Computed values

| crystal | case | theory | remark | result |
|---|---|---|---|---|
| Au_6 on clean Si(100)-p(2×2) with buckled dimers | lowest-energy isomer identified, without surface reaction | rev-vdW-DF2 | the same calculation in r2SCAN+rVV10 missed its lab check; a larger cell may hold a lower, longer shape; rests on an intact structure that is metastable against reacting with the surface | energy per atom relative to the bulk metal -0.09 eV; binding energy per atom against free atoms (positive if bound) 3.46 eV; energy to split into adsorbed clusters of 4 and 2 atoms 0.57 eV; energy to split into adsorbed clusters of 3 and 3 atoms 0.90 eV |
| Ti cluster with 3 atoms on a free-standing MoS2 single layer containing V_S at one in 16 top S sites | lowest-energy isomer identified, without surface reaction | DFT (PBEsol) | the same calculation in r2SCAN+rVV10 missed its lab check; a cluster reacted with the surface in this method; the heaped form may be barely stable, or a saddle; the flat form isn't level | energy per atom relative to the bulk metal 1.17 eV; binding energy per atom against free atoms (positive if bound) 4.66 eV |
| a 3-atom Cu cluster on α-cristobalite SiO2(101) with 2.4 OSiMe3 and 2.4 OH per nm² | lowest form found, unreacted with the surface | r2SCAN+rVV10 | this method missed its lab check; may include a change of the surface itself; an atom lies within the surface | energy per atom relative to the bulk metal 2.19 eV; binding energy per atom against free atoms (positive if bound) 1.95 eV |
| 2-atom Co cluster on the bare m-HfO2(-111) surface | lowest-energy isomer identified, without surface reaction | DFT (PBEsol) | the same calculation in r2SCAN+rVV10 missed its lab check | energy per atom relative to the bulk metal 2.68 eV; binding energy per atom against free atoms (positive if bound) 3.14 eV |